Task: estimate the r2SCAN+rVV10 result for the reaction Ru(tmm)(CO)3 → Ru(tmm)(CO)2* + CO* (Ru(tmm)(CO)3 = tricarbonyl(trimethylenemethane)ruthenium) at a full inhibitor layer of isopropanol (bound by iPrOH → C3H7O* + ½ H2; 3.4 per nm²), less one molecule per cell, on bare Cu(111) (1.48 nm² cell) (remark: the inhibitors move aside, over an unknown barrier).
Answer: d(Ru–C) of the reacting pair at the TS 2.69 Å and d(C–Cu) of the reacting pair at the TS 1.91 Å